First-principles data

Within EAM (force field), Co₄PdPt₃ (P-6m2) (remark: without LO-TO splitting) is found to have a top zone-centre optical mode of 275 1/cm.

Within GGA-PBEsol, Ru₇Co (R-3m) (remark: without LO-TO splitting) is found to have a top zone-centre optical mode of 299 1/cm.

fluorite-type nickel disilicide (ε_biax = +1.5% in the (001) plane) was studied in GFN1-xTB (tight binding) (remark: without LO-TO splitting), where its top zone-centre optical mode equals 230 1/cm.

NbSi7C8 (P3m1) was studied in PET-OMat-S (machine-learned potential) (remark: without LO-TO splitting), where its top zone-centre optical mode equals 888 1/cm.

Ti2ZrC (P63/mmc) was studied in r2SCAN meta-GGA (remark: without LO-TO splitting), where its top zone-centre optical mode equals 615 1/cm.

Within MACE-MPA-0 (machine-learned potential), Sc2GeS (P3m1) (remark: without LO-TO splitting) is found to have a top zone-centre optical mode of 295 1/cm.

RhFe₃ (Pmmn) was studied in MACE-MPA-0 (machine-learned potential) (remark: without LO-TO splitting), where its top zone-centre optical mode equals 179 1/cm.

Within MACE-MPA-0 (machine-learned potential), Mn3Fe2Co (Cm) (remark: without LO-TO splitting) is found to have a top zone-centre optical mode of 231 1/cm.